Simulation summary

With ωB97M-V without VV10//ωB97X-D3(BJ), we obtain for gaseous IrCp(cod) (name: (1,5-cyclooctadiene)(cyclopentadienyl)iridium) a dipole moment μ of 1.03 D. Calculations on gaseous Ba(nacnac)2 (nacnac: N,N'-dimethyl-2,4-pentanediiminato) with PBE0-D3(BJ) yield a μ of 2.90 D, a HOMO energy level of -4.73 eV, a calculated ΔE_HOMO-LUMO of 4.09 eV, a ZPVE of 1005.4 kJ mol⁻¹, a standard molar entropy S°_m(298 K) of 703 J/(mol K) and a calculated harmonic wavenumber of the strongest IR absorption band of 1544 cm⁻¹. With PBE0-D3(BJ), we obtain for gaseous Ag(dmae) (dmae: 2-dimethylaminoethoxo) a μ of 5.04 D, a HOMO energy level of -5.55 eV, a calculated ΔE_HOMO-LUMO of 3.49 eV, a ZPVE of 375.7 kJ mol⁻¹, a standard molar entropy S°_m(298 K) of 392 J/(mol K) and a calculated harmonic wavenumber of the strongest IR absorption band of 2978 cm⁻¹. With PBE0-D3(BJ), we obtain for gaseous [InH2(SH)]2 a μ of 1.31 D, a HOMO energy level of -7.86 eV, a calculated ΔE_HOMO-LUMO of 6.91 eV, a ZPVE of 118.2 kJ mol⁻¹, a standard molar entropy S°_m(298 K) of 401 J/(mol K) and a calculated harmonic wavenumber of the strongest IR absorption band of 1865 cm⁻¹.